DFT results

the reaction Rh(CH3C(O)CHC(CH2)O)(acac)2* → Rh(acac)2* + CH3C(O)CHC(CH2)O* on Rh(100), acac: acetylacetonate by optB88-vdW//rev-vdW-DF2 (remark: this method puts whole depositions too far uphill) => reaction energy (each species adsorbed separately) -0.15 eV
wurtzite BeO (P63mc), C on Be's site, charge -2, C relaxed off the site, like an interstitial beside a vacancy by HSE06 => distance from C to O (the nearest O among the neighbors of C and of its starting site) 1.27 Å, stretching force constant between C and O (the nearest O among the neighbors of C and of its starting site) 59.5 eV/Å², distance from C to Be (the nearest Be among the neighbors of C and of its starting site) 1.66 Å, stretching force constant between C and Be (the nearest Be among the neighbors of C and of its starting site) 15.8 eV/Å², distance from C to Be (the 2nd nearest Be among the neighbors of C and of its starting site) 1.69 Å, stretching force constant between C and Be (the 2nd nearest Be among the neighbors of C and of its starting site) 14.1 eV/Å²
hydroxylated α-Al2O3(0001), with 15.3 bridging OH per nm², reaction O-H* + (O)2SiHCl* → (O)3SiH* + HCl (later ligand exchange; following O-H* + SiHCl3 → O-SiHCl2* + HCl and then O-H* + O-SiHCl2* → (O)2SiHCl* + HCl; the grafted Si is bonded to two O of the surface), 1.37 nm² cell by rev-vdW-DF2//r2SCAN+rVV10 (remark: not checked against measurements) => reaction energy (to the separated products) 0.81 eV
bare germanium (001) surface with a 2×1 reconstruction, band of the Ge-H stretch of GeH bonded to three Ge (one mode per cell) at the reacting site after the step GeH4(g) → GeH3* + H* (at the two atoms of one dimer (bare Ge and bare Ge)), 2.6 nm² supercell by r2SCAN+rVV10 (remark: not checked against measurements; the product may have lower forms) => infrared intensity (per cell, field normal to the surface) 19 km/mol
amorphous In-Zn mixed oxide with a molar In-to-Zn ratio of 5:1, In atom (bonded to 5 O; to 6 O without the defect; 2.63 Å from the defect) at an O vacancy (charge +2; the missing O was bonded to 3 In; nearest metals In at 2.5 Å, In at 2.6 Å, In at 2.6 Å, In at 3.4 Å and In at 3.4 Å) by r²SCAN (remark: not checked against measurements; a learned potential made the glass; without the cell's charged background, about 0.2 eV higher per unit of positive charge; with the core hole its sign may differ) => initial-state In 1s binding-energy shift (relative to its element's mean in the defect-free film) 0.69 eV, initial-state In 1s binding-energy shift (relative to the same atom without the defect) 0.43 eV
β-Si₃N₄(0001) slab terminated by 6.0 NH₂ and 6.0 NH per square nanometer of surface, C atom (in a molecule with no bond to the surface; bonded to 3 H and C; one of 3 alike) of intact adsorbed (2,4-dimethylpentadienyl)(ethylcyclopentadienyl)ruthenium, θ = 0.67 nm⁻² by PBEsol ΔSCF on r2SCAN+rVV10 geometries (remark: not checked against measurements) => core-level C 1s binding-energy shift (relative to C bonded to 3 H and C in gaseous Ru(EtCp)(dmpd), C-C 1.50 Å) -0.51 eV
a 2-atom Mg cluster on α-cristobalite SiO2(101) with 2.4 OSiMe3 and 2.4 OH per nm², lowest heaped or upright form by r2SCAN+rVV10 (remark: an atom lies within the surface) => shortest Mg-Mg distance within the cluster 3.45 Å, shortest distance to a surface H atom 3.00 Å, net Bader charge on the cluster 0.21 e, net Hirshfeld spin moment on the cluster 0.0 μB, adhesion energy against the free cluster frozen in this shape (positive if bound) 0.31 eV
β-Ga2O3 (C2/m), Ca on Ga's site next to Fe on Ga's site, charge -1, spin 5/2, on the Ga site with 6 O at a mean 2.00 Å and the Ga site with 6 O at a mean 2.00 Å, about C1 symmetry, nucleus: Fe with 6 O at 1.88 to 2.13 Å, part of the defect and with the most spin by r2SCAN on HSE06 geometries => net spin on the atom (in its Voronoi cell) 4.173 electrons
first transition state in the aqueous cleavage of the Si-H bond of SiH2(NH2)-H (a cluster model of hydrogen-rich nitride or polysilazane) by HF, 3 further explicit waters, etchant at 1 mol/L, associative path; at this point: Si-F forms by B3LYP-D4/C-PCM => Si-H distance (bond to the leaving group) 1.469 Å, magnitude of the imaginary frequency 86 cm-1, Si-F distance (forming bond) 2.499 Å, angle between the forming bond and the bond to the leaving group 77 degrees
InAlP₂ in the P-4m2 structure with 12.5% Mg occupancy of the Al sublattice (1.4×10²¹ cm⁻³), ordered alloy phase, periodic dopants in the neutral charge state, undoped r2SCAN lattice vectors, spin-orbit effects omitted by HSE06 on r2SCAN geometries (remark: this method missed its lab check) => calculated change in the band gap (undoped host with as many holes in jellium) 0.011 eV, optical effective mass (undoped host with as many holes in jellium) 0.664 m_e, unscreened plasma energy (undoped host with as many holes in jellium) 1.68 eV
2H-WS₂, niobium substitutional on tungsten next to a chlorine substitutional on sulfur (Nb_W–Cl_S), 2H polytype, at the measured lattice, charge 0, atom: Cl with 2 W at 2.47 Å, 1 Nb at 2.50 Å and 4 S at 3.14 to 3.17 Å, part of the defect by r²SCAN => Bader charge of Cl (ground state) -0.54 e
rhombohedral BaTiO3 (R3m), interstitial Na by r²SCAN (remark: this charge state isn't settled) => distance from the Na atom to its nearest neighbour, O (charge 0) 2.07 Å
bare monoclinic ZrO2(-111), reaction Sn(NMe2)4 → Sn(NMe2)3* + NMe2* (dissociative adsorption), 1.33 nm² cell by r2SCAN+rVV10 => zero-point correction to the activation barrier (from the adsorbed state) -0.03 eV, zero-point correction to the transition-state energy (relative to the separated reactants) -0.02 eV, zero-point correction to the adsorption energy before reaction 0.01 eV, zero-point correction to the reaction energy (from the separated reactants to the product) -0.01 eV
reaction [ZnBr(H₂O)₅]⁺ + Br⁻ ⇌ [ZnBr₂(H₂O)₂] + 3 H₂O in aqueous solution by ωB97M-V/SMD//B3LYP-D4 with no outer waters (remark: this method missed its lab check; the method's mean absolute error on like measurements is 9.3 log units) => log10 of the binding constant at 25 °C 9.1, standard Gibbs energy of reaction at 25 °C -52.1 kJ/mol
a free-standing (010) film of 6 cation layers cut from polar orthorhombic (Pca21) HfO2, polar axis c, 2×1 cell, bare, doped with 1 Si for Hf per 53 Å² cell, dopants in the second cation layer at the face with the higher vacuum level before doping by one-shot HSE06 on r2SCAN+rVV10 orbitals and geometries (remark: not checked against measurements) => solution energy (taking up α-cristobalite and giving off monoclinic HfO2) 0.858 eV per Si
SrTiO₃ with an amorphous structure, reaction Ti-O + NH3 → Ti-NH2 + H-O of one molecule with one Ti-O bond, at one 1.77 Å bond picked for a low transition state, with the attacked Ti bonded to 5 O, and the leaving O to 1 Ti and 3 Sr at angles of 91°, 100° and 147° to the bond, with the molecule beside it, before it reacts by r2SCAN+rVV10 (remark: a learned potential made the glass; other bonds change too) => Bader charge of the attacked Ti 2.20 e, Bader charge of the leaving O -1.32 e, Bader charge of the molecule's N -1.35 e, Bader charge of the transferred H 0.42 e
4H-SiC, rhodium interstitial defect (Rhᵢ), 4H polytype, charge +2, spin 1/2, about Cs symmetry, nucleus: Si with 4 C at 1.86 to 1.88 Å, 4.05 Å from the atom with the most spin by DD-PBE0 on HSE06 geometries (remark: the isotropic part lacks core polarization) => isotropic ²⁹Si hyperfine coupling a -55.5 MHz, axial ²⁹Si hyperfine coupling b (A∥ = a + 2b) -7.79 MHz
wurtzite AlN (P6₃mc), nitrogen-site vacancy next to a zinc substitutional on aluminum (V_N–Zn_Al), N↑ − N↓ equivalent to 1 μB at q = -1 and 0 μB at q = -2 by HISS (remark: this method missed its lab check) => transition level above valence band (-1/-2) 6.08 eV, transition level below conduction band (-1/-2) 0.54 eV
amorphous Ga-Zn oxide (Ga:Zn = 1:5), O atom (bonded to 4 Zn; 2.88 Å from the defect) at an O vacancy holding one H (charge -1; as H on metal; the missing O was bonded to 5 Zn; nearest metals Zn at 2.0 Å, Zn at 2.0 Å, Zn at 2.2 Å, Zn at 2.4 Å and Zn at 2.5 Å) by HSE06 on r2SCAN geometries (remark: such values missed their lab check; a learned potential made the glass; it may ionize in a larger cell; metals trap two of the electrons, and in HSE06 such forms are almost never as stable as charge +1) => quadrupole coupling C_Q of ¹⁷O -2.63 MHz
NiSi₂ (Fm3̄m), helium interstitial defect (Heᵢ), in a 1 bar helium atmosphere, barring compound formation by r2SCAN+rVV10 on rescaled r2SCAN geometries (remark: not checked against measurements) => log10 of the solubility in He atoms per host atom (100 °C) -31.0, log10 of the solubility in He atoms per host atom (400 °C) -20.3, log10 of the solubility in He atoms per host atom (800 °C) -15.4
amorphous Ga-Zn mixed oxide with a molar Ga-to-Zn ratio of 2:1, O atom (bonded to 2 Ga and 1 Zn; to 2 Ga without the defect; 3.67 Å from the defect) at an O vacancy with one H 3.6 Å away (charge -1; as H on metal; the missing O was bonded to 2 Ga and 1 Zn; the metals nearest to the vacant site are Ga at 1.5 Å, Ga at 1.6 Å, Zn at 2.1 Å, Ga at 3.2 Å and Ga at 3.2 Å) by HSE06 on r2SCAN geometries (remark: such values missed their lab check; a learned potential made the glass; metals trap two of the electrons; includes a lasting rearrangement of the glass) => quadrupole coupling C_Q of ¹⁷O -5.27 MHz
reaction Sc(Me-amd)Cp2* → Sc(Me-amd)(Cp)* + (Cp)* on Al/Sc-terminated Al3Sc(111) precovered with 2.0 (Cp) per nm², 2.03 nm² cell, Me-amd: N,N'-dimethylacetamidinate by optB88-vdW//rev-vdW-DF2 (remark: the same calculation in rev-vdW-DF2 missed its lab check on clean surfaces' barriers; the path may rise further; only an estimate, as no saddle converged) => activation barrier from the adsorbed reactant 0.68 eV
BSG dielectric containing four boron atoms per 15 silicon atoms (represented by Si₃₀B₈O₇₂), reaction Si-O + HCl → Si-Cl + H-O of one molecule with one Si-O bond, at one 1.63 Å bond picked for a low product, with the attacked Si bonded to 4 O, and the leaving O to 1 B and 1 Si at an angle of 137° to the bond, in the product by r2SCAN+rVV10 (remark: the glass is a bond-switching model) => Bader charge of the attacked Si 3.20 e, Bader charge of the leaving O -1.45 e, Bader charge of the molecule's Cl -0.75 e, Bader charge of the transferred H 0.64 e
bixbyite In₂O₃, bismuth substitutional on indium (Bi_In), charge +1, spin 1/2, on the In site with 6 O at a mean 2.19 Å, about C2 symmetry, nucleus: Bi with 6 O at 2.17 to 2.25 Å, part of the defect and with the most spin by PBEsol on HSE06 geometries => net spin on the atom (in its Voronoi cell) 0.159 electrons